When HfNi3Sc2 [Cmmm, orthorhombic] is calculated with r2SCAN meta-GGA, the optical reflectivity R at 450 nm is 38 %, the optical reflectivity R at 550 nm is 36 %, the optical reflectivity R at 633 nm is 37 % and the optical reflectivity R at 650 nm is 38 %.